DD-PBE0 on HSE06 geometries predicts that tin at a substitutional site paired with an interstitial nickel atom (Sn_Si–Ni_i) in diamond cubic Si (+1 charge state, S = 1/2, symmetry close to Cs) (remark: sensitive to the k-mesh) has a total spin population on the Ni atoms of 0.17 electrons, a total spin population on the Si atoms of 0.76 electrons and a total spin population on the Sn atoms of 0.07 electrons.